DFT results

Zr2Pt2Ga (space group C2/c)
functional: r2SCAN
Ga 4p electron count per atom (filled states): 2.6
DOS-weighted average of E − E<sub>F</sub> over occupied Ga 4p states: -3.13 eV

intermetallic Hf<sub>2</sub>RhAu<sub>6</sub> (space group C2/m)
functional: r2SCAN
cell volume per atom: 18 Å³ per atom

intermetallic Y<sub>3</sub>Au<sub>3</sub>Bi<sub>4</sub> (space group I-43d)
functional: r2SCAN+rVV10
Bader partial charge averaged over Y sites: 1.76 e
Bader partial charge averaged over Au sites: -1.24 e
Bader partial charge averaged over Bi sites: -0.39 e

Mg<sub>6</sub>Sb<sub>2</sub>PN (space group Fm-3m)
functional: r2SCAN
nearest-neighbour bond length d(Mg–N): 2.12 angstrom
nearest-neighbour bond length d(Mg–P): 2.47 angstrom
nearest-neighbour bond length d(Mg–Sb): 3.25 angstrom

RbMn(SO<sub>4</sub>)<sub>2</sub> (space group C2/m)
functional: HSE06
calculated min. direct gap: 3.07 eV

lanthanum yttrium carbide (La<sub>2</sub>YC<sub>6</sub>) (space group C2/m)
functional: r2SCAN
Re ε<sub>r</sub> at 633 nm wavelength: -5.6
ε″(633 nm): 1.2

Hf<sub>4</sub>SnPN<sub>2</sub> (space group P-6m2)
functional: r2SCAN
interband part of Im ε(ω) at a photon energy of 0.5 eV: 56
interband part of Im ε(ω) at a photon energy of 0.75 eV: 39
interband part of Im ε(ω) at a photon energy of 1 eV: 27
interband part of Im ε(ω) at a photon energy of 1.25 eV: 26
interband part of Im ε(ω) at a photon energy of 1.5 eV: 24
interband part of Im ε(ω) at a photon energy of 2 eV: 21

intermetallic V<sub>2</sub>CrRu (space group Fm-3m)
functional: r2SCAN
L*: 83
CIELAB red-green coordinate a*: 0.00
colour coordinate b*: -1
C*: 1